DFT results

According to r2SCAN, intermetallic Hf2Nb3Mo (space group Cmmm, orthorhombic) has a Nb–neighbour distance averaged over the 12 closest atoms of 3.021 angstrom.
At the r2SCAN level, intermetallic TaNb2Ru6Pt3 (space group C2/m, monoclinic) shows a Nb–neighbour distance averaged over the 12 closest atoms of 2.754 angstrom and a Ta–neighbour distance averaged over the 12 closest atoms of 2.753 angstrom.